r2SCAN-D4//ωB97X-D3(BJ) predicts that the gas-phase dissociative ionization e⁻ + ZnMe(SMe) → ZnMe + SMe⁺ + 2 e⁻ (remark: not checked against measurements) has a 0 K thermochemical limit for the reaction of 12.38 eV.

HSE06-D3(BJ)//r2SCAN+rVV10 gives the reaction O-H* + SiMe3(NMe2) → O-SiMe3* + HNMe2 (first ligand exchange) on hydroxylated bixbyite Y2O3(111), with 3.1 bridging OH per nm² (1.94 nm² cell) (remark: r2SCAN+rVV10 missed its lab check on barriers) an Ea from the adsorbed state of 0.96 eV, a transition-state energy relative to the separated reactants of -0.05 eV, a reverse reaction barrier relative to the adsorbed product state of 2.28 eV and a maximum uphill energy along the full pathway through desorption, from any state to any later one of 1.04 eV.

transition-state theory on optB88-vdW//r2SCAN+rVV10 gives bis(ethylcyclopentadienyl)ruthenium adsorbed on a full inhibitor layer of hexamethyldisilazane (bound by SiMe3(NHSiMe3) + H* → SiC3H9* + SiC3H11N; 2.8 per nm²), less one molecule per cell, on a-SiO₂ (4.1 OH/nm²) (1.45 nm² periodic slab, gas held at 10 Pa) (remark: not checked against measurements; one patch of a glass that a learned potential made; the slab has a lower form; with estimated vibrations) a log10 θeq of the intact molecule at 250 °C, neglecting reactions of -5.6.

r2SCAN+rVV10//rev-vdW-DF2 gives the reaction SiH4* + Cl* → SiH3* + HCl* on Si-terminated ZrSi2(021) (axes c < a < b) (remark: the same calculation in rev-vdW-DF2 missed its lab check; probably too high; only an estimate, as no saddle converged) a transition-state energy relative to the separately adsorbed reactants of 1.44 eV.

ωB97M-V//ωB97X-D3(BJ) gives the Ru(OH)⁺ + F dissociation pathway of isolated RuF(OH)⁺ (remark: not checked against measurements; a ground state's spin is unsure) an energy change on dissociation at 0 K of 3.26 eV.

r2SCAN gives a Ga atom (bonded to 4 O; 3.72 Å from the defect) (the higher in shift of 2 such) at an O vacancy (charge 0; the missing O was bonded to 3 In and 1 Ga; nearest metals In at 1.3 Å, Ga at 2.0 Å, In at 2.4 Å, In at 2.5 Å and Zn at 3.1 Å) in amorphous multicomponent oxide with In, Ga and Zn cations in a mole ratio of 1:2:1 (remark: not checked against measurements; a learned potential made the glass; with the core hole its sign may differ) a Ga 1s binding energy shift in the initial-state approximation, relative to the Ga mean in the pristine film of 0.24 eV and a ΔEB(Ga 1s, initial state) with respect to the same site in the defect-free cell of 0.53 eV.

r2SCAN+rVV10 gives a polar o-phase (Pca21) HfO₂ (011) film with 8 layers of metal ions and vacuum on both sides (ε_biaxial = -1.5%, 1 OH⁻(ads) on P+ and 1 H⁺(ads) on P− per cell of area 36 Å², polar axis ∥ [001]) (remark: not checked against measurements) a d_7,8 (cation layers numbered from the P+ surface) of 1.649 Å.

HSE06 gives V_O with added H near the a-Al₂O₃/a-InGaZnO₄ interface (within non-crystalline InGaZnO₄, 1.6 Å from interface no. 2) (remark: one site in one model; shallow levels aren't counted; the passivant doesn't stay bonded at the defect; includes a wider rearrangement of the stack; its depth differs with its charge) a Fermi-level-independent charge state in the band gap of amorphous InGaZnO₄ of 3 e.